Calculated properties

| formula | space group | functional | remark | result |
|---|---|---|---|---|
| CaNi2P2 (calcium nickel phosphide) | I4/mmm | DFT-PBEsol | not checked against measurements | squared Drude plasma frequency (ħω_p)² along a 18.6 eV²; ħ²ω_p² (Drude, E ∥ c) 29.0 eV² |
| CaF2-type platinum dialuminide | - | DFT-r2SCAN | not checked against measurements | Drude plasma frequency squared, (ħω_p,D)² 66.8 eV² |
| Li-Pt compound LiPt | P-6m2 | DFT-r2SCAN | not checked against measurements | squared Drude plasma frequency (ħω_p)² along a 68.2 eV²; ħ²ω_p² (Drude, E ∥ c) 11.8 eV² |
| B19 MoPt | - | DFT-PBEsol | not checked against measurements | squared Drude plasma frequency (ħω_p)² along a 28.7 eV²; ħ²ω_p² (Drude, E ∥ b) 36.3 eV²; ħ²ω_p² (Drude, E ∥ c) 13.6 eV² |
| CrB-type NbB | Cmcm | DFT-PBEsol | not checked against measurements | squared Drude plasma frequency (ħω_p)² along a 17.7 eV²; ħ²ω_p² (Drude, E ∥ b) 26.5 eV²; ħ²ω_p² (Drude, E ∥ c) 27.5 eV² |
| PdAl | P213 | r2SCAN + SOC | not checked against measurements | Drude plasma frequency squared, (ħω_p,D)² 17.3 eV² |
| Pt-Al compound Pt2Al3 | P-3m1 | DFT-PBEsol | not checked against measurements | squared Drude plasma frequency (ħω_p)² along a 35.2 eV²; ħ²ω_p² (Drude, E ∥ c) 18.4 eV² |
| SrAu5 | P6/mmm | DFT-PBEsol | not checked against measurements | squared Drude plasma frequency (ħω_p)² along a 21.6 eV²; ħ²ω_p² (Drude, E ∥ c) 57.7 eV² |
| Li-Pd-Al compound Li2PdAl | F-43m | DFT-PBEsol | not checked against measurements | Drude plasma frequency squared, (ħω_p,D)² 55.5 eV² |
| V3B2 (vanadium boride) | P4/mbm | DFT-r2SCAN | not checked against measurements | squared Drude plasma frequency (ħω_p)² along a 13.4 eV²; ħ²ω_p² (Drude, E ∥ c) 23.2 eV² |
| CaNi2Ge2 (calcium nickel germanide) | I4/mmm | RPBE | not checked against measurements | squared Drude plasma frequency (ħω_p)² along a 25.9 eV²; ħ²ω_p² (Drude, E ∥ c) 26.0 eV² |
| ordered Mg0.5Zn0.5Ag | Fm-3m | RPBE | not checked against measurements | Drude plasma frequency squared, (ħω_p,D)² 72.5 eV² |